Mo2TiSi3Ge3 (C2) | r²SCAN | density of states within about 0.4 eV of the Fermi energy: 0.345 states/eV per atom | mixing energy relative to TiMo2Ge6 and TiMo2Si6 in the C222 structure: 30.46 meV/atom
W5Ta (C2/m) | r²SCAN+SOC | density of states within about 0.2 eV of the Fermi energy: 0.327 states/eV per atom
PdZr2Si2 (Immm) | HSE | density of states within about 0.4 eV of the Fermi energy: 0.458 states/eV per atom
NiFe2As (I4/mmm), (100) surface plane, 3.5 Å thick | GGA-PBEsol | work function: 4.4 eV
HgTl2GeTe4 (I-42m), (100) surface plane, 12.5 Å thick | GGA-PBEsol | ionization potential: 5.0 eV
Cd3SSe2 (P3m1) | r²SCAN | a: 4.278 Å | length of lattice vector c: 20.98 Å
BaSiSe3 (C2/m) | HSE | volume: 29 Å³ per atom
Ga7P2As5 (Cm) | PBEsol+D3 | calculated widest band gap in the vicinity of the Fermi level: 0.804 eV | calculated energy separation between the highest filled and lowest empty states: 0.804 eV
La3RhNi2Sn3 (P-62m), (10-10) surface, 6.4 Å film | HISS | density of states within about 0.2 eV of the Fermi energy: 0.412 states/eV per atom
Al4PAsSb2 (P3m1), neutral P vacancy, 32-atom cell | r²SCAN (remark: doubtful: the moment doesn't fit the electron count, so bands are partly filled on this k-mesh) | total magnetic moment per cell: 0.778 μB | maximum site-projected spin moment: 0.081 μB
Cr5B2Ge (I4/mcm), neutral V(Cr) defect (3-fold site), pure-element reservoirs, 32-atom supercell | HSE (remark: doubtful: it includes the strain energy of another functional's geometry) | formation enthalpy: 0.4 eV
ScInAl (P-6m2), (11-20) surface, 7.0 Å film | r²SCAN | surface formation energy: 1.0 J/m²
AlGa5N2As4 (Cm), C(N) defect (site 1 of 2), 1-in-6 replacement | r²SCAN+D4 | density of states within about 0.4 eV of the Fermi energy: 0.111 states/eV per atom
Ru2LaGeSi (I4mm) | PET-MAD-S 1.6 (machine-learned potential) | softest optical mode frequency at q = 0 (negative if unstable): 91.59 cm-1
Pb2CaTe3 (P-3m1), (11-20) surface plane, 11.3 Å thick | GGA-PBEsol | electron affinity χ: 3.7 eV
Ag3FeF7 (Cmmm), neutral V(F) defect (4-fold site), 33 atoms per supercell | PBEsol+DMFT (remark: not the ground state) | largest persistent d-electron local moment in the paramagnet: 4.825 μB | largest instantaneous d-electron local moment: 4.841 μB
Pd2Ir3CoY8 (Pm) | HISS | density of states within about 0.4 eV of the Fermi energy: 0.416 states/eV per atom | mixing energy relative to Y4Ir2Pd and Y4Co2Pd in the R-3m structure: 1.794 meV/atom
MoW2HfSi8 (Fmmm), Al(Si) defect (next to 1 Mo, 5 Si and 4 W), 1-in-16 replacement | r²SCAN | a: 6.475 Å | b-axis length: 6.488 Å | length of lattice vector c: 16.08 Å | ⟨d_NN⟩ (dopant site, 10-fold coordination): 2.665 Å | change in cell volume per atom: 0.759 %
Bi2Rh3S2 (I213), Br(S) defect, 1-in-8 replacement | HSE (remark: doubtful: the cells may differ in a second way, such as a distortion that only some of them made, so their differences needn't come from the stated change) | ΔE_sub: 0.4 eV
CuSrLiF6 (P312), Cl(F) defect, 1-in-18 replacement | DD-RSH-CAM | calculated energy separation between the highest filled and lowest empty states: 6.170 eV | total magnetic moment per cell: 6 μB | maximum site-projected spin moment: 1.620 μB
V2Au3 (P4/nmm), (110) surface, 4.6 Å film | r²SCAN (remark: not the ground state; doubtful) | surface formation energy: 1.2 J/m²
HfSi3O8 (Immm) | r²SCAN+rVV10 | hole effective mass m_h* harmonically averaged over directions: 1.546 m_0
Ir2SrSi2 (I4/mmm), neutral V(Si) defect, pure-element reservoirs, 45-atom supercell | HSE (remark: doubtful: it includes the strain energy of another functional's geometry) | formation enthalpy: 3.6 eV
Zr3Hf3CN3 (P1), Ta(Zr) defect (next to 2 C and 4 N), 1-in-9 replacement | HSE (remark: doubtful: the cells may differ in a second way, such as a distortion that only some of them made, so their differences needn't come from the stated change) | density of states within about 0.4 eV of the Fermi energy: 0.469 states/eV per atom